Computed values

crystal, space group, case, method, remark, log10 of the equilibrium association constant K = [XY]/([X][Y]) in dilute solution at 100 °C (pair and free-solute concentrations per host atom), log10 of the equilibrium association constant K = [XY]/([X][Y]) in dilute solution at 400 °C (pair and free-solute concentrations per host atom)
Al, #225, "N-O pair (interstitial N and interstitial O), 108-site supercell", RPBE on rescaled r²SCAN geometries, "not checked against measurements; takes r2SCAN's k-mesh correction, which is too large for this functional; the interaction reaches far, so further shells and periodic images may matter; only an order of magnitude, with no vibrational entropy", 5.1, 3.2
Cu, #225, "Ag-Cl pair (Ag on Cu's site and Cl on Cu's site), 108-site supercell", RPBE on rescaled r²SCAN geometries, "not checked against measurements; only an order of magnitude, with no vibrational entropy", 2.4, 2.0
Al₂Cu, #140, "C-O pair (interstitial C and interstitial O), θ phase structure, 96-site supercell", RPBE on rescaled r²SCAN geometries, "not checked against measurements; only an order of magnitude, with no vibrational entropy", 2.3, 1.9
Ir, #225, "N-O pair (interstitial N and O off-centre on a vacant Ir site), 108-site supercell", DFT (r2SCAN), "not checked against measurements; may include binding to the vacancy beside O; the interaction reaches far, so further shells and periodic images may matter; only an order of magnitude, with no vibrational entropy", 11.0, 6.2
Rh, #225, "N-O pair (interstitial N and interstitial O), 108-site supercell", PBEsol on rescaled r²SCAN geometries, "not checked against measurements; only an order of magnitude, with no vibrational entropy", 1.6, 1.4
Co, #225, "O-O pair (interstitial O), 108-site supercell", DFT (r2SCAN), "not checked against measurements; r2SCAN overstates cobalt's moment; only an order of magnitude, with no vibrational entropy", 6.8, 4.1
AlNi, #221, "Ti-C pair (Ti on Al's site and C off-centre on a vacant Ni site), CsCl type structure, 108-site supercell", RPBE on rescaled r²SCAN geometries, "not checked against measurements; the lone C has another site of nearly the same energy; may include binding to the vacancy beside C; only an order of magnitude, with no vibrational entropy", 12.1, 7.1